* Sb2OS2 in #36: r²SCAN enthalpy of formation -0.58 eV per atom
* SrPd2ZnAl in I-4m2: rev-vdW-DF2 (remark: doubtful: it includes the strain energy of another functional's geometry) enthalpy of formation -0.61 eV per atom
* ZrSeTe in #186, isolated sheet, 1L: PET-MAD-S 1.6 (machine-learned potential) (remark: doubtful: it includes the strain energy of another functional's geometry) enthalpy of formation -1.31 eV per atom
* HfTiVSe6 in #8, isolated sheet, 1L: r2SCAN+D3(BJ) enthalpy of formation -1.10 eV per atom
* Ta2Mo2CN in #164: r²SCAN enthalpy of formation -0.43 eV per atom
* TaCo in #194: PET-OMat-S (machine-learned potential) enthalpy of formation -0.22 eV per atom
* Sc3Co2Pd in #123: DFT-LDA (remark: doubtful: it includes the strain energy of another functional's geometry) enthalpy of formation -0.55 eV per atom
* CaNi2In2 in C2/m: r²SCAN enthalpy of formation -0.29 eV per atom
* LiCl2 in #2: SG4 (remark: doubtful: it includes the strain energy of another functional's geometry) enthalpy of formation -1.16 eV per atom
* Pd2InSb in #14: PET-MAD-S 1.6 (machine-learned potential) enthalpy of formation -0.50 eV per atom
* Cu3NiTe3Se in #160: AM05 enthalpy of formation 0.10 eV per atom
* ZrCrMo5P4 in #38: GGA-PBEsol enthalpy of formation -0.66 eV per atom
* MoPt2 in Immm: PET-OMat-S (machine-learned potential) enthalpy of formation -0.38 eV per atom
* Rh2AgAu3Zn6 in #107: GGA-PBEsol enthalpy of formation -0.28 eV per atom
* La3IrPd2Sn3 in #189: r2SCAN+SOC (remark: doubtful: it includes the strain energy of another functional's geometry) enthalpy of formation -0.97 eV per atom
* CdGa2GeN4 in I-42m: BLYP+D3 enthalpy of formation -0.44 eV per atom